According to PBEsol, SiGe (R3m) (+0.8% biaxial strain in the (0001) plane) has an a-axis length of 7.919 Å, a unit-cell parameter c of 9.598 Å, a density ρ of 3.851 g/cm³, a nearest-neighbor distance averaged over all atoms of 2.395 Å, a d_min(Ge–first shell) of 2.408 Å and a distance from germanium to the furthest atom in its first coordination sphere of 2.455 Å.